Computed values

ZrNbSe$_{2}$Te$_{2}$ (#10) was studied in rev-vdW-DF2, where its lowest optical-branch frequency at the BZ center (negative for an imaginary mode) equals 91.94 1/cm.
Within vdW-DF2, yttrium scandium boride (YScB$_{4}$) (#47) ((1,1) superlattice) is found to have a calculated band gap E$_{g}$ of 0.00 eV.
Within DFT (LDA), Rb$_{2}$K$_{3}$AuO$_{2}$Te (#25) (remark: doubtful) is found to have a hole conductivity effective mass (directional harmonic mean) of 1.887 m0.
Within DFT-PBEsol, cadmium copper antimonide (CdCuSb) (#216) is found to have a volume per atom of 20.4 Å³ per atom.